Simulation summary

When a Pb dopant on an In site in In$_2$GeSiO$_7$ (Cm) (1 in every 6 substituted) is calculated with DFT (PBEsol), the total spin magnetic moment of the cell is 0.926 μB and the largest on-site spin moment is 0.171 μB. We ran hybrid DFT (HSE06) on a Rb dopant on a K site in a sheet of KOsOCl$_4$ (1 in every 4 substituted) (remark: doubtful) and found that its total spin magnetic moment of the cell is 4 μB. We ran DFT (r2SCAN) on a neutral Al-on-Ni antisite defect in Ru$_2$CoNi$_2$Al$_5$ (P4/mmm) (simulation box of 40 atoms) (remark: doubtful) and found that its total spin magnetic moment of the cell is 2.337 μB. We ran N12 on a S dopant on an As site in ordered AlP$_{0.5}$As$_{0.5}$ (Pca2$_1$) (1 in every 8 substituted) and found that its total spin magnetic moment of the cell is 0.926 μB and its largest on-site spin moment is 0.058 μB. When a neutral Cs monovacancy in CsNiC$_2$N$_2$Cl (I4/mmm) (simulation box of 28 atoms) is calculated with DFT (r2SCAN), the total spin magnetic moment of the cell is 3 μB and the largest on-site spin moment is 1.554 μB. We ran WC on a Sn dopant on a Sb site in a sheet of BiSbSeTe$_2$ (1 in every 7 substituted) and found that its total spin magnetic moment of the cell is 0.929 μB and its largest on-site spin moment is 0.108 μB. We ran TASK on a Sn dopant on a Sb site in CaZnSbH (R3m) (12.5% Sn-doped) (remark: doubtful: the moment doesn't fit the electron count, so bands are partly filled on this k-mesh) and found that its total spin magnetic moment of the cell is 0.563 μB and its largest on-site spin moment is 0.109 μB. When a Hf dopant on a Ca site in calcium difluoride (Fm$\bar{3}$m) (1 in every 8 substituted) is calculated with DFT (r2SCAN), the total spin magnetic moment of the cell is 2 μB. We ran PBEsol+D3(BJ) on a neutral Si monovacancy in Zn$_2$SnSi$_2$O$_8$ (C2/m) (simulation box of 26 atoms) and found that its total spin magnetic moment of the cell is 3.982 μB and its largest on-site spin moment is 0.805 μB. We ran DFT (r2SCAN) on Zn_Ga in InGaAl2O6 (R3m) (1 in 4) and found that its total spin magnetic moment of the cell is 1 μB and its largest on-site spin moment is 0.377 μB. When a Pd dopant on a Cu site in MgCu$_2$SiS$_4$ (Pmn2$_1$) (1 in every 8 substituted) is calculated with DFT (LDA), the total spin magnetic moment of the cell is 0.971 μB and the largest on-site spin moment is 0.367 μB. We ran DFT (PBEsol) on a neutral H monovacancy in KH$_2$CoPO$_5$ (Pmn2$_1$) (simulation box of 40 atoms) and found that its total spin magnetic moment of the cell is 13 μB and its largest on-site spin moment is 2.649 μB. When a neutral Hg monovacancy in KNaHg$_2$Br$_6$ (R$\bar{3}$) (simulation box of 40 atoms) is calculated with DFT (r2SCAN), the total spin magnetic moment of the cell is 2 μB and the largest on-site spin moment is 0.139 μB. When a Ru dopant on a Co site (site 1 of 3) in Co$_3$NiAl$_3$ (R3m) (8.33% Ru-doped) is calculated with DFT (r2SCAN) (remark: doubtful), the total spin magnetic moment of the cell is 20.18 μB. When a Na dopant on a Ba site in barium carbonate (Ama2) (1 in every 6 substituted) is calculated with DFT (r2SCAN), the total spin magnetic moment of the cell is 1 μB and the largest on-site spin moment is 0.079 μB. We ran AM05+U on a Ni dopant on a vanadium site in scheelite-type yttrium vanadate (25% Ni-doped) and found that its total spin magnetic moment of the cell is 5 μB and its largest on-site spin moment is 2.089 μB.